Calculated properties

- Mn replacing Si at the Σ = 3 (112)[1-10] symmetrical tilt grain boundary in C1 (fluorite) CoSi₂, solute coverage 0.96 atoms/nm²: r²SCAN (remark: not checked against measurements) lowest segregation energy relative to the same kind of site in bulk CoSi₂ (negative if bound) -0.94 eV